Computed values

r2SCAN-D4//ωB97X-D3(BJ) predicts that the ionizing collision of an electron with a free PdF4 molecule producing PdF3 + F⁺ + 2e (remark: not checked against measurements) has a thermochemical threshold energy at 0 K of 19.75 eV.
harmonic transition-state theory on optB88-vdW//rev-vdW-DF2 predicts that the reaction Ru(cyclo[C(CH2CH2)CHCHCHCH])(EtCp)* → Ru(EtCp)* + cyclo[C(CH2CH2)CHCHCHCH]* on Ru(10-11) (remark: the same calculation in rev-vdW-DF2 missed its lab check on barriers) has a log10 of the forward rate constant in s⁻¹ (200 °C) of 11.5, a log10 of the forward rate constant in s⁻¹ (300 °C) of 11.8, a log10 of the forward rate constant in s⁻¹ (400 °C) of 12.0 and a log10 of the backward rate constant in s⁻¹ (300 °C, per site at unit coverages) of 4.5.
PW6B95-D3(BJ)//ωB97X-D3(BJ) gives the post-reaction complex for the gas-phase ligand metathesis MoCl5 + Al(CH3)3 → Mo(CH3)Cl4 + Al(CH3)2Cl (2S+1 = 2) (remark: not checked against measurements) an enthalpy at 298 K relative to the separated reactants of -168.7 kJ/mol.
r2SCAN on r2SCAN+rVV10 geometries gives a vacuum-separated ZrO2 (001) slab containing 6 cation planes and constructed from the tetragonal structure (space group P42/nmc) (indices referred to a 3.6 × 3.6 × 5.2 Å cell, 1 O adsorbed as peroxide per 26 Å² surface cell on each side) (remark: not checked against measurements) a surface energy (mean of both faces, relative to the crystal and free O2 at 0 K) of 1.42 J/m², an energy relative to the bulk monoclinic (P21/c) phase and free O2 at 0 K of 461.0 meV per cation, an energy of the crystal that it was cut from relative to the bulk monoclinic (P21/c) phase of 79.8 meV per cation, an energy change from the bare film (per O added as a peroxide, taking up O2, negative if favorable) of 0.054 eV and a magnitude of the difference between its faces' vacuum levels of 0.00 eV.
scalar-relativistic CCSD(T) predicts that an isolated pair of neutral Mg and Br atoms (lowest electronic state found, head-on collision, by centre-of-mass energy) (remark: not checked against measurements; the basis may hold a barely bound electron too tightly) has a distance of closest approach (at 300 eV) of 0.697 Å.
B2GP-PLYP-D3(BJ)//ωB97X-D3(BJ) predicts that the gas-phase dissociative electron attachment e⁻ + RhCp(cod) → Rh(cod)⁻ + Cp (cod: 1,5-cyclooctadiene) (remark: not checked against measurements; a ground state's spin is unsure) has a thermochemical threshold energy at 0 K of 4.01 eV.
r2SCAN+rVV10//rev-vdW-DF2 gives Co(iPr-amd)2 adsorbed on Si-terminated CoSi2(111) precovered with 5.4 Cl per nm² (1.49 nm² cell, iPr-amd: N,N'-diisopropylacetamidinate) (remark: the same calculation in rev-vdW-DF2 missed its lab check on clean surfaces; includes a transfer of charge that depends on the cell, and is probably overstated; may be bound too weakly, as this method favours another spin) an adsorption energy (negative if bound) of -1.45 eV.
r2SCAN-D4//ωB97X-D3(BJ) gives the gas-phase dissociative ionization e⁻ + Ir(Me-amd)(cod) → Ir(Me-amd) + cod⁺ + 2 e⁻ (Me-amd: N,N'-dimethylacetamidinato, cod: 1,5-cyclooctadiene) (remark: not checked against measurements) a thermochemical threshold energy at 0 K of 13.44 eV.
HSE06 on r2SCAN geometries predicts that the coherent twin boundary on (111) in ZnTe (space group F-43m) (a rotation twin, under 3% compressive strain along the plane's normal, counting the work against that constant stress, repeated every 34 Å) (remark: not checked against measurements; a shift away from the gap comes only from the repetition) has a theoretical band gap narrowing of -0.015 eV, a valence band edge relative to the perfect crystal's of -0.008 eV and a conduction band edge relative to the perfect crystal's of 0.007 eV.
CCSD(T)//ωB97X-D3(BJ) gives the reaction SiFBr2(g) + e⁻ → SiFBr(g) + Br⁻(g) (remark: not checked against measurements) a thermochemical threshold energy at 0 K of -1.26 eV.
DD-PBE0 predicts that F_O in amorphous In-Ga-Zn-O (In:Ga:Zn = 5:1:6) (replacing O that had bonds to Zn (1.99 and 2.12 Å) and In (2.05 and 2.31 Å), n-type limit (EF at CBM), ½F2 and ½O2 reservoirs) (remark: a learned potential made the glass; not checked against measurements; one site in one model; includes a lasting rearrangement of the glass) has a formation energy (charge -1) of 0.74 eV.
PBE0-D3(BJ)//ωB97X-D3(BJ) predicts that the dipolar dissociation (DD) channel e⁻ + TaCl3I → I⁻ + [TaCl3]⁺ + e⁻ (gas phase) (remark: not checked against measurements) has a thermochemical threshold energy at 0 K of 7.58 eV.